Calculated properties

[DFT-HSE06] SrAg₅In intermetallic [I4̄m2], (100) surface plane, 10.8 Å thick film (remark: doubtful: it includes the strain energy of another functional's geometry): E_surf = 0.73 J/m^2
[optPBE-vdW] Hf₃ZrC₂Sn₂ [P3m1], neutral antisite zirconium on the hafnium sublattice (site 2 of 3), supercell size: 32 atoms: electronic density of states near the Fermi level (within about 0.4 eV) = 0.372 states/eV per atom
[DFT-HSE06] Rh8Co [I4/mmm] (remark: not the ground state): theoretical band gap E_g = 0.00 eV
[DFT (LDA)] BiSbTe₃ [P2₁/m], 2D sheet, 1L: theoretical band gap E_g = 0.73 eV